Within PBEsol, Ta3V2WC [Fd-3m] is found to have a net spin moment of 0.00 μB/atom.
SiB2S3 [R-3m] was studied in r²SCAN (remark: the magnetic order is undecided), where its net spin moment equals 0.05 μB/atom.
SrCuB3As [I4/mmm] was studied in r²SCAN, where its net spin moment equals 0.00 μB/atom.
YZrNbB6 [P6mm] was studied in r²SCAN, where its net spin moment equals 0.00 μB/atom.
Ba2TcSi7O18 [P312] was studied in r2SCANh (remark: the magnetic order is undecided), where its net spin moment equals 0.11 μB/atom.
CdI2-type SiS2 [P-3m1] was studied in HSE06+D3, where its net spin moment equals 0.00 μB/atom.
Ge2SbO6 [P-31m] was studied in r2SCAN+rVV10, where its net spin moment equals 0.00 μB/atom.
Nb5N6 [P63/mcm] was studied in PBEsol, where its net spin moment equals 0.00 μB/atom.